Task: estimate the SevenNet-l3i5 (machine-learned potential) result for MnNiCo2Pd12 [I4/mmm, no. 139].
Answer: E_form 0.0 eV/atom

Task: estimate the SCAN result for Al5InPAs5 [Pm, no. 6] (remark: doubtful: it includes the strain energy of another functional's geometry).
Answer: E_form -0.6 eV/atom

Q: What does rev-vdW-DF2 give for an ultrathin sheet of Hf2SSe3 [Pm, no. 6] (1 ML)?
A: The electron band mass is 0.33 m₀.

Q: What does WC give for Ge incorporated on the Ga sublattice (GeGa) in cubic gallium nitride (1 out of 16) (remark: doubtful)?
A: The energy of substitution is 1.6 eV.

Q: What does DFT-PBE give for ZnSiPAs(11-20) surface [R3m, no. 160] (film 7.8 angstroms in thickness)?
A: The valence band maximum below the vacuum level is 5.0 eV.

Task: estimate the DFT-PBE result for the (10-11) surface of A-type Lu2O3 [P-3m1] (10.9 Å film).
Answer: electron affinity 2.1 eV
As measured, Lu2O3 (Ia-3) has an electron affinity of 2 eV.

Q: What does DFT-PBE give for a (001)-oriented surface of chromium(II) fluoride (CrF2) [P21/c, no. 14] (film 11.8 angstroms in thickness)?
A: The computed energy band gap is 0.0 eV.

Task: estimate the DFT-PBEsol result for sudburyite (palladium antimonide) [P63/mmc, no. 194].
Answer: E_form -0.5 eV/atom

Task: estimate the MACE-MPA-0 (machine-learned potential) result for Ni2In3(0001) surface [P-3m1, no. 164] (film 10.5 angstroms in thickness).
Answer: surface energy σ 0.9 J/m2

Task: estimate the DFT-PBEsol result for GaAlBi2 [P3m1, no. 156].
Answer: computed energy band gap 0.0 eV

Task: estimate the vdW-DF result for Si incorporated on the As sublattice (SiAs) in LaRhAs [I41md, no. 109] (25% Si-doped).
Answer: density of states N(E) averaged over approximately EF ± 0.4 eV 0.568 states/eV per atom

Q: What does PBE+D3(BJ) give for Bi substituting for Te (site 4 of 5) in Zr3STe5 [P3m1] (1 in 20)?
A: The density of states N(E) averaged over approximately EF ± 0.4 eV is 0.372 states/eV per atom.

Q: What does DFT-PBEsol give for a neutral Ba-site vacancy (VBa) (site 1 of 2) in Ba3TaTi2O9 [Cmmm, no. 65] (calculated in a cell of 30 atoms)?
A: The density of states N(E) averaged over approximately EF ± 0.4 eV is 0.000 states/eV per atom.

Task: estimate the DFT-PBEsol result for a neutral Rb-site vacancy (VRb) in RbKSn2O3 [R-3m, no. 166] (biaxial ε∥ = +1%, (0001) plane in the ordered lattice's basis, cell size 28 atoms).
Answer: average displacement of first-nearest-neighbor atoms away from the defect site 0.134 angstrom and largest host-atom relaxation distance 0.134 angstrom

Q: What does SevenNet-0 (machine-learned potential) give for VTaC2 [P4/mmm]?
A: The Voigt–Reuss–Hill shear modulus is 106.0 GPa, the modulus of elasticity (Hill average) is 287.0 GPa, the C11 is 454.9 GPa, the C12 is 308.2 GPa, the C13 is 166.3 GPa and the C33 is 783.6 GPa.

Task: estimate the DFT-PBEsol result for MoFe(010) surface [Cmme, no. 67] (film 6.3 angstroms in thickness).
Answer: workfunction 4.7 eV

Task: estimate the DFT-r2SCAN result for Ga2Al2As3P [Fmm2, no. 42].
Answer: mean separation ⟨d⟩ between phosphorus and its 4 closest neighbors 2.382 angstrom

Q: What does revPBE+SOC give for a (010) film of WMoSi4 (about 8 Å thick ({001} on the underlying tetragonal axes)) (remark: doubtful)?
A: The density of states N(E) averaged over approximately EF ± 0.2 eV is 0.477 states/eV per atom.

Q: What does DFT-PBE give for Nb incorporated on the Zr sublattice (NbZr) in zirconium dioxide (ZrO2) [P42/nmc, no. 137] (1 out of 8)?
A: The total magnetic moment per cell is 1 μ_B and the max. atomic spin moment ms is 0.737 μ_B.

Q: What does DFT-PBEsol give for the (010) surface of Au2O3 [Fdd2] (9.6 Å film)?
A: The valence band maximum below the vacuum level is 6.5 eV.

Q: What does LAK give for AuPTeI [Pmc21]?
A: The cell volume per atom is 31 A^3/atom.

Q: What does DFT-PBE give for the (110) surface of Ta2NbRu3 [P4/mmm] (6.4 Å film)?
A: The density of states N(E) averaged over approximately EF ± 0.2 eV is 0.745 states/eV per atom.

Q: What does DFT-r2SCAN give for the (100) surface of In3PAsSb [Imm2] (4.4 Å film)?
A: The electron affinity is 3.7 eV.

Task: estimate the DFT-PBEsol result for In3Ga2P4As [Imm2, no. 44].
Answer: harmonic mean of the directional hole effective masses 0.119 m₀, Voigt–Reuss–Hill shear modulus 37.01 GPa, modulus of elasticity (Hill average) 94.41 GPa, Poisson's ratio from the Hill-averaged bulk and shear moduli 0.276 and Vickers hardness HV from an empirical formula 5.588 GPa